DFT results

Crystal, Symmetry, Theory, Remark, Result, measured
RhAsS, "Pca2_1, orthorhombic", r2SCAN meta-GGA, -, bulk elastic modulus 155 GPa, -
VCl4, P2/c, r²SCAN+rVV10, the magnetic order is undecided, magnetic moment per atom 0.20 μB per atom, -
calcium chromium ruthenium oxide Ca2CrRuO6, "P2_1/c, monoclinic", r2SCAN meta-GGA, -, degree of spin polarisation of a current flowing in the best direction 0.0 %; maximal altermagnetic spin-splitting energy 0.00 eV; mean altermagnetic band splitting 0.000 eV; energy of the lowest non-altermagnetic order relative to the lowest altermagnetic order -24.9 meV per magnetic atom, -
GaOBr, "Pca2_1, orthorhombic", r²SCAN+D4, -, formation enthalpy -1.59 eV per atom, -
CsRbZrF6, P63mc, r2SCAN meta-GGA, -, crystallographic density Dx 4.04 g/cm3; signed distance to the hull of all other phases (positive above) 22 meV per atom; atomization energy per atom 5.04 eV per atom, -
lutetium platinum silicide LuPt2Si, "Pnma, orthorhombic", r2SCAN meta-GGA, -, crystallographic density Dx 14.63 g/cm3; signed distance to the hull of all other phases (positive above) -13 meV per atom; atomization energy per atom 6.33 eV per atom; density of states at the Fermi energy 0.34 per eV per atom, -
dolomite-type SrMgC2O6, -, an optimally tuned hybrid with spin-orbit coupling, -, theoretical VBM–CBM gap 9.31 eV, -
MnFe2O4, Cmcm, r²SCAN+U+rVV10, -, crystallographic density Dx 5.47 g/cm3; signed distance to the hull of all other phases (positive above) 70 meV per atom, "MnFe2O4 (spinel, Fd-3m): density 4.87 g/cm³ (X-ray density)"
Sr4FeO5, Immm, r²SCAN+U, -, magnetic moment per atom 0.00 μB per atom, -
V3As4O15, "Cm, monoclinic", r²SCAN+U, -, largest local moment 1.54 μB; saturation magnetisation μ_0M_s 0.00 T; energy advantage of parallel spin alignment over the best alternative arrangement -2 meV per magnetic atom, -
nickel chromium chloride Ni4CrCl10, "C2/m, monoclinic", r²SCAN+U+rVV10, -, formation enthalpy -1.08 eV per atom, -
Cr2(CN2)3, R-3c, r2SCAN meta-GGA, the magnetic order is undecided, magnetic moment per atom 0.55 μB per atom, -